| Compound | Space group | System | Theory | Ionisation energy [eV] |
|---|---|---|---|---|
| natisite-type Na₂TiGeO₅ (101) | - | terminated by a half-occupied layer of Na over 2 O, from the bulk band edges | r²SCAN | 5.8 |
| orthorhombic YMgScSe₄ (110) | Imma, #74 | terminated by a half-occupied layer of Mg over Se, from the bulk band edges | r2SCAN+rVV10 | 5.7 |
| monoclinic KGaCr₂O₈ (100) | C2/m, #12 | terminated by O over O and Cr, from the bulk band edges | HSE | 9.5 |
| marcasite-type OsAs₂ (010) | - | terminated by As over Os, from the bulk band edges | r²SCAN | 5.5 |
| tetragonal CuIn₂PS₂ (001) | I4̄m2, #119 | terminated by a half-occupied layer of Cu over S, from the bulk band edges | r²SCAN | 5.1 |
| tetragonal Ba₂Ca₂BiSbS (112) | I4mm, #107 | terminated by a half-occupied layer of Ca over Ba and Sb, from the bulk band edges | HSE | 2.7 |
| rhombohedral RbGdSe₂ (101̄4) | R3̄m, #166 | terminated by Se over RbGd, from the bulk band edges | r2SCAN+rVV10 | 4.8 |
| CdCl2-type nickel iodide (101̄1) | - | terminated by I over Ni, from the bulk band edges | HSE | 6.8 |
| orthorhombic Ag₂TeS₃ (100) | Cmc2₁, #36 | terminated by S over Ag, from the bulk band edges | HSE | 6.1 |
| orthorhombic barium metaniobate (100) | Pbam, #55 | terminated by O over O and O, from the bulk band edges | r²SCAN | 6.5 |
| monoclinic C₁₃H₁₄Cl₂N₂Pb (011) | P2₁/m, #11 | terminated by Cl over PbH, H, C, CH, H, NCl, C₂N and CH, from the bulk band edges | HSE | 6.8 |
| tetragonal Ti₂Ni₂GaSb (101) | I4̄2d, #122 | terminated by a half-occupied layer of Ni over TiSb, Ni and TiGa, from the bulk band edges | HSE | 4.6 |